{"formula": "gaseous HfCl2(NH3)", "case": "name: amminedichlorohafnium", "xc": "ωB97M-V//ωB97X-D3(BJ)", "Hf 5d character of the excess-electron orbital in the fragmented anion [%]": 89, "Hf 6s character of the excess-electron orbital in the fragmented anion [%]": 5, "portion of the attached electron's MO in the fragmented anion not spanned by the occupied free-atom shells [%]": 6, "rms radius of the added electron's orbital after fragmentation of the anion [angstrom]": 1.6}